## FeB-type thorium monosilicide
PBEsol + SOC results
temperature coefficient of resistivity at 300 K: 0.37 % per K
77 K resistivity: 11 uOhm cm
8 nm wire resistivity at 300 K along the best of three axes: 86 uOhm cm
electronic mean free path λ at T = 300 K weighted by contribution to the current: 3.7 nm
Drude relaxation time at 300 K: 11 fs
electronic heat conductivity λ$_{e}$ at 300 K by the Wiedemann–Franz–Lorenz law: 9.8 W/m-K